First-principles data

According to r2SCAN+rVV10, ordered Rb₀.₅Na₀.₅Br (Fd3̄m, no. 227) has a formation energy per atom of -1.86 eV atom⁻¹.

According to r2SCAN+rVV10, Y2Ni2In (Cmmm) has a formation energy per atom of -0.53 eV atom⁻¹.

At the HSE06+D3 level, CuTe₂Br (P2₁/c, no. 14) shows a formation energy per atom of -0.23 eV atom⁻¹.

Experiment gives Ir2S3 (Pbcn) a formation enthalpy of -234 kJ/mol. At the r2SCAN level, Ir₂S₃ (Pbcn, no. 60) shows a formation energy per atom of -0.51 eV atom⁻¹.

According to r2SCAN, Li₅NCl₂ (P3̄m1, no. 164) has a formation energy per atom of -1.26 eV atom⁻¹.

At the r2SCAN+rVV10 level, Cu₄BaS₃ (Cmcm, no. 63) shows a formation energy per atom of -0.76 eV atom⁻¹.

At the r2SCAN level, ordered Rb₀.₅Li₁.₅S (C2/m, no. 12) shows a formation energy per atom of -1.41 eV atom⁻¹.

According to r2SCAN+rVV10, KAuCdPo2 (I-4m2) has a formation energy per atom of -0.42 eV atom⁻¹.

At the PBEsol level, ScCuSe₂ (P3m1, no. 156) shows a formation energy per atom of -1.11 eV atom⁻¹.

At the r2SCAN level, B2 RhMg shows a formation energy per atom of -0.48 eV atom⁻¹.

In experiments on HgS (phase not stated), the formation enthalpy is -58.2 kJ/mol (298 K). According to HSE06, wurtzite HgS has a formation energy per atom of -0.25 eV atom⁻¹.

According to r2SCAN, ZnMgSi (P4/nmm, no. 129) has a formation energy per atom of -0.03 eV atom⁻¹.